Computed values

Q: What does DFT-PBEsol give for Li$_{2}$Se$_{2}$V in P$\bar{4}$m2, #115 (+6.75% [001]/[100] shear strain)?
A: The average nearest-neighbor distance ⟨d$_{NN}$⟩ is 2.521 Å, the shortest Se–X distance (X in the first shell) is 2.499 Å and the longest Se–neighbour distance in the first coordination sphere is 2.623 Å.

Task: estimate the DFT-r2SCAN result for FeLa$_{2}$LiO$_{6}$ in R$\bar{3}$, #148 (+2.4% biaxial strain parallel to (0001), zero out-of-plane strain).
Answer: average nearest-neighbor distance ⟨d$_{NN}$⟩ 2.004 Å, shortest O–X distance (X in the first shell) 1.864 Å and longest O–neighbour distance in the first coordination sphere 2.087 Å

Q: What does DFT (LDA) give for Mo3Ag in P2/m (+3% uniaxial strain along [100], other dimensions held)?
A: The average nearest-neighbor distance ⟨d$_{NN}$⟩ is 2.628 Å, the shortest Mo–X distance (X in the first shell) is 2.558 Å and the longest Mo–neighbour distance in the first coordination sphere is 3.219 Å.

Task: estimate the DFT-PBEsol result for Li4CaSe2I2 in P4/mmm (on the lattice of Li4SrSe2I2).
Answer: average nearest-neighbor distance ⟨d$_{NN}$⟩ 2.677 Å and mean Ca-site bond distance (CN = 6) 3.149 Å

Task: estimate the DFT-PBE result for BCoFe in Pbcm, #57 (uniaxially strained by +1.5% along [001], zero transverse strain).
Answer: average nearest-neighbor distance ⟨d$_{NN}$⟩ 2.145 Å, shortest B–X distance (X in the first shell) 2.128 Å and longest B–neighbour distance in the first coordination sphere 2.186 Å

Q: What does DFT-PBEsol give for MgZnSnSe4 in I-4 (+2.25% shear strain between [001] and [100])?
A: The average nearest-neighbor distance ⟨d$_{NN}$⟩ is 2.482 Å, the shortest Sn–X distance (X in the first shell) is 2.551 Å and the longest Sn–neighbour distance in the first coordination sphere is 2.560 Å.

Task: estimate the DFT-r2SCAN result for Si$_{4}$VW in Cmmm, #65 (uniaxially strained by +1% along [100], zero transverse strain).
Answer: average nearest-neighbor distance ⟨d$_{NN}$⟩ 2.568 Å, shortest V–X distance (X in the first shell) 2.575 Å and longest V–neighbour distance in the first coordination sphere 2.616 Å

Q: What does rev-vdW-DF2 give for Ga$_{2}$NP in P$\bar{3}$m1, #164 (lattice parameters set to Al$_{2}$NP values)?
A: The average nearest-neighbor distance ⟨d$_{NN}$⟩ is 2.220 Å and the mean Ga-site bond distance (CN = 3) is 2.125 Å.

Task: estimate the DFT (LDA) result for MnMoO$_{4}$ in Cmmm, #65 (+1% biaxial strain parallel to (010), zero out-of-plane strain).
Answer: average nearest-neighbor distance ⟨d$_{NN}$⟩ 1.896 Å, shortest Mo–X distance (X in the first shell) 1.942 Å and longest Mo–neighbour distance in the first coordination sphere 1.984 Å

Q: What does DFT-PBEsol give for Ge$_{3}$Si$_{5}$ in P3m1, #156 (+2.25% [1$\bar{1}$00]/[0001] shear strain)?
A: The average nearest-neighbor distance ⟨d$_{NN}$⟩ is 2.381 Å, the shortest Si–X distance (X in the first shell) is 2.368 Å and the longest Si–neighbour distance in the first coordination sphere is 2.421 Å.

Task: estimate the DFT-PBEsol result for an atomically thin sheet of BiBrS.
Answer: average nearest-neighbor distance ⟨d$_{NN}$⟩ 2.823 Å, thickness between the outermost atoms 6.472 Å, lattice parameter along the a axis 4.080 Å, unit-cell parameter b 5.522 Å and mean Bi-site bond distance (CN = 6) 2.827 Å

Task: estimate the DFT-PBE result for Ag$_{6}$Co$_{5}$Cu in P3m1, #156 (-3.6% biaxial strain parallel to (10$\bar{1}$0), zero out-of-plane strain).
Answer: average nearest-neighbor distance ⟨d$_{NN}$⟩ 2.549 Å, shortest Cu–X distance (X in the first shell) 2.646 Å and longest Cu–neighbour distance in the first coordination sphere 2.720 Å

Task: estimate the DFT-PBEsol result for an atomically thin sheet of MoTe$_{4}$W (under an in-plane biaxial strain of +1%).
Answer: average nearest-neighbor distance ⟨d$_{NN}$⟩ 2.714 Å, thickness between the outermost atoms 3.590 Å, shortest Te–X distance (X in the first shell) 2.713 Å and longest Te–neighbour distance in the first coordination sphere 2.718 Å

Task: estimate the DFT-PBE result for Br$_{2}$ClIIn$_{2}$Tl$_{2}$ in P4mm, #99 (uniaxially strained by -3.6% along [110], zero transverse strain).
Answer: average nearest-neighbor distance ⟨d$_{NN}$⟩ 3.261 Å, shortest Br–X distance (X in the first shell) 3.227 Å and longest Br–neighbour distance in the first coordination sphere 4.343 Å

Task: estimate the DFT-PBEsol result for AgS$_{2}$Sc in R3m, #160 (+1.5% [0001]/[11$\bar{2}$0] shear strain).
Answer: average nearest-neighbor distance ⟨d$_{NN}$⟩ 2.480 Å, shortest Sc–X distance (X in the first shell) 2.525 Å and longest Sc–neighbour distance in the first coordination sphere 2.617 Å

Task: estimate the DFT-PBE result for F$_{6}$PtRb$_{2}$ in P$\bar{3}$m1, #164 (+0.75% [11$\bar{2}$0]/[1$\bar{1}$00] shear strain).
Answer: average nearest-neighbor distance ⟨d$_{NN}$⟩ 2.211 Å, shortest Rb–X distance (X in the first shell) 3.056 Å and longest Rb–neighbour distance in the first coordination sphere 3.122 Å

Q: What does DFT (LDA) give for CdO$_{6}$Zn$_{5}$ in Cm, #8 (+2.4% biaxial strain parallel to (100), zero out-of-plane strain)?
A: The average nearest-neighbor distance ⟨d$_{NN}$⟩ is 1.987 Å, the shortest O–X distance (X in the first shell) is 1.940 Å and the longest O–neighbour distance in the first coordination sphere is 2.181 Å.

Q: What does DFT-r2SCAN give for KLaO$_{6}$Ti$_{2}$ in Pmm2, #25 (lattice parameters set to KLaHf$_{2}$O$_{6}$ values)?
A: The average nearest-neighbor distance ⟨d$_{NN}$⟩ is 2.076 Å and the mean Ti-site bond distance (CN = 6) is 2.075 Å.

Task: estimate the DFT-PBE result for Ag$_{5}$CuSn$_{2}$ in Pmm2, #25 (-3% biaxial strain parallel to (010), zero out-of-plane strain).
Answer: average nearest-neighbor distance ⟨d$_{NN}$⟩ 2.870 Å, shortest Cu–X distance (X in the first shell) 2.847 Å and longest Cu–neighbour distance in the first coordination sphere 2.974 Å

Task: estimate the DFT (LDA) result for O$_{5}$SbV in Amm2, #38 (+2.25% [001]/[010] shear strain) (remark: doubtful).
Answer: average nearest-neighbor distance ⟨d$_{NN}$⟩ 1.803 Å and shortest Sb–X distance (X in the first shell) 1.859 Å

Task: estimate the DFT-PBEsol result for Gd$_{2}$O$_{2}$Sb in I4/mmm, #139 (lattice parameters set to Gd$_{2}$BiO$_{2}$ values).
Answer: average nearest-neighbor distance ⟨d$_{NN}$⟩ 2.506 Å and mean Sb-site bond distance (CN = 20) 3.740 Å

Task: estimate the DFT-r2SCAN result for cubic K2PtBr6 in Fm-3m (+1.2% shear strain between [110] and [001]).
Answer: average nearest-neighbor distance ⟨d$_{NN}$⟩ 2.743 Å, shortest Pt–X distance (X in the first shell) 2.484 Å and longest Pt–neighbour distance in the first coordination sphere 2.484 Å

Task: estimate the DFT-PBEsol result for Ag2O3 in Fdd2 (-1.5% uniaxial strain along [001], other dimensions held).
Answer: average nearest-neighbor distance ⟨d$_{NN}$⟩ 1.976 Å, shortest Ag–X distance (X in the first shell) 1.955 Å and longest Ag–neighbour distance in the first coordination sphere 2.032 Å

Task: estimate the DFT-PBEsol result for GaI$_{3}$O$_{9}$ in P6$_{3}$, #173 (lattice parameters set to AlI$_{3}$O$_{9}$ values).
Answer: average nearest-neighbor distance ⟨d$_{NN}$⟩ 1.849 Å and mean Ga-site bond distance (CN = 6) 1.967 Å

Task: estimate the DFT-PBEsol result for an atomically thin sheet of BrGa$_{2}$P.
Answer: average nearest-neighbor distance ⟨d$_{NN}$⟩ 2.441 Å, thickness between the outermost atoms 8.729 Å, lattice parameter along the a axis 3.593 Å, unit-cell parameter b 4.898 Å and mean first-shell distance ⟨R⟩ for the Ga site 2.502 Å

Q: What does DFT-PBEsol give for MgPbS$_{2}$ in Pmmn, #59 (uniaxially strained by +2% along [100], zero transverse strain)?
A: The average nearest-neighbor distance ⟨d$_{NN}$⟩ is 2.678 Å, the shortest S–X distance (X in the first shell) is 2.614 Å and the longest S–neighbour distance in the first coordination sphere is 3.072 Å.

Q: What does DFT-PBEsol give for Cu2ZnSnSe4 in I-42m (+1.6% biaxial strain in the (001) plane, other dimensions held)?
A: The average nearest-neighbor distance ⟨d$_{NN}$⟩ is 2.448 Å, the shortest Se–X distance (X in the first shell) is 2.413 Å and the longest Se–neighbour distance in the first coordination sphere is 2.614 Å.

Q: What does DFT-PBE give for Cs$_{2}$F$_{6}$MoNa in Fm$\bar{3}$m, #225 (+2.4% biaxial strain parallel to (111), zero out-of-plane strain)?
A: The average nearest-neighbor distance ⟨d$_{NN}$⟩ is 2.353 Å, the shortest Mo–X distance (X in the first shell) is 2.091 Å and the longest Mo–neighbour distance in the first coordination sphere is 2.091 Å.

Q: What does PBE+D3(BJ) give for AsCd$_{2}$PTe$_{6}$ in Cm, #8 (lattice parameters set to Cd$_{2}$SbPTe$_{6}$ values)?
A: The average nearest-neighbor distance ⟨d$_{NN}$⟩ is 2.622 Å and the mean As-site bond distance (CN = 5) is 2.826 Å.

Task: estimate the DFT-PBE result for AlAs$_{2}$Ga$_{2}$N in P3m1, #156 (+1.5% biaxial strain parallel to (0001), zero out-of-plane strain).
Answer: average nearest-neighbor distance ⟨d$_{NN}$⟩ 2.224 Å, shortest As–X distance (X in the first shell) 2.420 Å and longest As–neighbour distance in the first coordination sphere 2.489 Å

Q: What does DFT-PBE give for NiP$_{2}$S$_{4}$ in C2/m, #12 (lattice parameters set to NiV$_{2}$S$_{4}$ values)?
A: The average nearest-neighbor distance ⟨d$_{NN}$⟩ is 2.252 Å and the mean P-site bond distance (CN = 9) is 2.655 Å.

Task: estimate the DFT-PBE result for AlIn$_{2}$N$_{7}$Sc$_{4}$ in R3m, #160 (uniaxially strained by +1.5% along [0001], zero transverse strain).
Answer: average nearest-neighbor distance ⟨d$_{NN}$⟩ 2.247 Å, shortest Al–X distance (X in the first shell) 2.158 Å and longest Al–neighbour distance in the first coordination sphere 2.178 Å